LaRh3 (P63/mmc): calculated and measured properties

Band gap: calculated: DFT (r2SCAN) 0.00 eV; hybrid DFT (HSE06) 0.00 eV | lab: 0 eV (CeNi3 type, a metal, no gap)